First-principles data

bare W(110) surface, reaction HfCp(NMe2)3 → C11H22HfN3* + H* (by C-H scission; HfCp(NMe2)3 = (cyclopentadienyl)tris(dimethylamido)hafnium) at a full inhibitor layer of trimethoxy(propyl)silane (bound by Si(nPr)(OMe)3 → SiC5H13O2* + CH2O* + ½ H2; 2.0 per nm²), 1.48 nm² cell, gas at 10 Pa / transition-state theory on rev-vdW-DF2//r2SCAN+rVV10 (remark: not checked against measurements; a product has no bond to the surface, and might desorb; the inhibitors move aside, over an unknown barrier; with estimated vibrations) / log10 of the reverse rate constant in s⁻¹ at 250 °C: 4.8
bare Ru(0001) surface, reaction HfCp2Me2 → Hf(C5H5)Me2* + C5H5* (HfCp2Me2 = bis(cyclopentadienyl)dimethylhafnium), 1.01 nm² cell, gas at 10 Pa / transition-state theory on r2SCAN+rVV10 (remark: this method missed its lab check on sticking probabilities; a higher saddle may lie on the way) / log10 of the reverse rate constant in s⁻¹ at 250 °C: -1.7 / log10 of the reaction probability per surface collision at 250 °C: 0.0
bare TiN(100), reaction Ru(EtCp)(dmpd) → Ru(dmpd)* + EtCp* (Ru(EtCp)(dmpd) = (2,4-dimethylpentadienyl)(ethylcyclopentadienyl)ruthenium) at a full inhibitor layer of trimethoxy(propyl)silane (bound by Si(nPr)(OMe)3 → SiC5H13O2* + CH3O*; 1.7 per nm²), 1.78 nm² cell, gas at 10 Pa / transition-state theory on r2SCAN+rVV10 (remark: not checked against measurements; a product has no bond to the surface, and might desorb; a spectator ligand has slipped on or left its metal; from a constrained structure, not a true saddle; with estimated vibrations) / log10 of the reverse rate constant in s⁻¹ at 250 °C: 0.3
amorphous Al₂O₃ surface bearing 7.2 OH groups per nm², reaction O-H* + Hf(MeCp)2Me2 → O-Hf(MeCp)2Me* + CH4 (Hf(MeCp)2Me2 = dimethylbis(methylcyclopentadienyl)hafnium), 2.22 nm² cell, gas at 10 Pa / transition-state theory on r2SCAN+rVV10 (remark: this method missed its lab check on sticking probabilities; one patch of a glass that a learned potential made; the slab has a lower form) / log10 of the reverse rate constant in s⁻¹ at 250 °C: -9.1 / log10 of the reaction probability per surface collision at 250 °C: -0.2
amorphous HfO2 with 6.7 OH per nm², reaction O-H* + Hf(NEtMe)4 → O-Hf(NEtMe)3* + HNEtMe (Hf(NEtMe)4 = tetrakis(ethylmethylamido)hafnium) at a full inhibitor layer of acetylacetone (enol) (bound by Hacac + OH* → C5H7O2* + H2O; 3.3 per nm²), less one molecule per cell,, 1.19 nm² cell, gas at 10 Pa / transition-state theory on ωB97M-V//r2SCAN+rVV10 (remark: not checked against measurements; one patch of a glass that a learned potential made; with estimated vibrations) / log10 of the reverse rate constant in s⁻¹ at 250 °C: 12.4 / log10 of the reaction probability per surface collision at 250 °C: -17.2
bare Mo(110) surface, reaction Mo(PhEt)2 → C16H19Mo* + H* (by C-H scission; Mo(PhEt)2 = bis(ethylbenzene)molybdenum) at a full inhibitor layer of acetic acid (bound by AcOH → C2H3O* + O* + ½ H2; 3.9 per nm²), less one molecule per cell,, 1.54 nm² cell, gas at 10 Pa / transition-state theory on r2SCAN+rVV10 (remark: not checked against measurements; an unconfirmed saddle; the inhibitors move aside, over an unknown barrier; with estimated vibrations) / log10 of the reverse rate constant in s⁻¹ at 250 °C: 6.2 / log10 of the reaction probability per surface collision at 250 °C: 0.0
amorphous Si3N4 with 4.3 NH2 and 4.3 NH per nm², carrying the product of N-H* + Mo(NtBu)2(NMe2)2 → N-Mo(NtBu)2(NMe2)* + HNMe2, reaction Mo(NtBu)2(NMe2)* + H2 → MoH(NtBu)2* + HNMe2, 2.33 nm² cell, gas at 10 Pa / transition-state theory on optB88-vdW//r2SCAN+rVV10 (remark: not checked against measurements; its edge-sharing tetrahedra may be unusually reactive; one patch of a glass that a learned potential made; the reference surface relaxed to a lower form; the slab has a lower form) / log10 of the reverse rate constant in s⁻¹ at 250 °C: 5.6 / log10 of the reaction probability per surface collision at 250 °C: -16.5